Computed values

non-crystalline HfO2 carrying 6.7 fluorine atoms per nm² of surface, surface Hf atom (bonded to 3 O and 4 F, and to O of the adsorbate; 2.7 Å below the adsorbate-free surface's top heavy atom) beside intact adsorbed N2O, adsorbate coverage of 0.84 per nm²; HSE06 ΔSCF on r²SCAN+rVV10 geometries (remark: its lab check passed, but had no case like this; one small patch, and a learned potential made the glass; the surface is metastable, as it has a lower form; its calibration, in a metal, may not carry over; less sure for a transition metal in a compound); Hf 4f7/2 core ionization energy (relative to the vacuum level of the surface with no adsorbate, calibrated using one experimental peak) 22.86 eV